First-principles data

- gas-phase proton-transfer reaction Sn(OH)₂Cl₂ + H₂O → Sn(OH)₃Cl + HCl: ωB97X-D3(BJ) R_Sn–Cl (reacting bond in reactant 1) 2.29 Å, BO_Mayer(Sn–Cl) of the reacting bond in reactant 1 1.01, atomic charge of Sn in the first reactant from Hirshfeld population analysis 0.70 e, R_H–O (reacting bond in reactant 2) 0.96 Å, H–O Mayer bond order in the second reactant (reacting bond) 1.00